Simulation summary

r2SCAN+rVV10 gives orthorhombic CsCuZrTe₃ (Cmcm, No. 63) a localised surface plasmon Q factor (−ε_1/ε_2) for 633 nm light of 0.00, a reflectance at 633 nm of 39 %, a T_vis (daylight, 10 nm thick film) of 42 % and a reflectance difference between polarizations at 633 nm of 20 points.
an optimally tuned hybrid (PBE-based, with a spin-orbit correction) predicts that monoclinic LiCuO₂ (C2/m, No. 12) has a calculated difference between the minimum direct gap and the fundamental gap with the optimally tuned hybrid functional of 0.47 eV.
DFT-r2SCAN gives orthorhombic K₂O₂ (Immm, No. 71) an effective hole mass m_h* along the direction of largest mass of 8.49 m₀, an energy separation to the next band at the valence band maximum of 0.34 eV, a minimum interband spacing to the next-higher band over near-edge electron states of 2.04 eV and a smallest energy separation to the next band among states near the valence band maximum of 0.02 eV.
DFT-r2SCAN gives A15 Mo3Pt (Pm-3n) a net magnetic moment μ of 0.00 μ_B/atom.
DFT-r2SCAN gives AuBe5-type LuCu₅ a mean atomic volume of 13.7 A^3/atom.
r2SCAN, harmonic predicts that hexagonal KNbS₂ (P6₃/mmc, No. 194) has an ω_upper/ω_lower of the lowest phonon gap (r2SCAN, 1 if none) of 1.13, a phonon cutoff frequency from r2SCAN of 410 cm-1, a min. optical phonon freq. at Γ (DFT-r2SCAN, neg. if imag.) of 53 cm-1, a mean vibration frequency of potassium atoms with the r²SCAN meta-GGA of 143 cm-1, a one-dimensional root-mean-square displacement of potassium at 298 K from r2SCAN of 0.108 angstrom and a one-dimensional root-mean-square displacement of potassium at 0 K from r2SCAN of 0.057 angstrom.
DFT-r2SCAN gives orthorhombic Li₂La₃O₆ (Fmmm, No. 69) a mean atomic volume of 12.9 A^3/atom.
DFT-HSE06 predicts that β-LuBO₃ has a calculated direct band gap of 7.28 eV, a density ρ of 6.83 g/cm3 and a ΔE vs. competing phases of 18 meV per atom. Measurements on LuBO3 (phase not stated) find a density of 6.9 g/cm³.
PET-MAD, harmonic (on a structure that the potential relaxed and DFT didn't) predicts that orthorhombic CsAgO (Cmcm, No. 63) (element: Cs) has a lowest Γ-point optical phonon frequency from a machine-learned potential (negative if imaginary) of 31 cm-1, an ω_max(Γ) (MLIP, no LO-TO splitting) of 514 cm-1, a lowest phonon frequency at cell-doubling wavevectors from a machine-learning potential (negative if imaginary) of 8 cm-1, a largest imaginary phonon frequency from a machine-learning potential (given as negative, 0 if none) of 0 cm-1, a highest phonon wavenumber calculated with a machine-learning force field of 537 cm-1 and a MLIP-predicted mean phonon wavenumber of 172 cm-1.
r2SCAN+rVV10 with independent particles and HSE06's gap, where absorption reaches 1 per μm predicts that Zn2P2S6 (C2/m) (remark: by direct transitions alone, 0.46 eV above the indirect gap) has a photon energy at which the absorption coefficient reaches 1 μm⁻¹ of 3.64 eV.
r2SCAN+rVV10 gives rhombohedral AlCrO₃ (R3̄, No. 148) a ΔE_f of -2.91 eV per atom.
PET-OMAD predicts that tetragonal CdIn₂S₄ (I4̄, No. 82) has a thermal pressure coefficient at 300 K from a machine-learning potential of 0.61 MPa/K.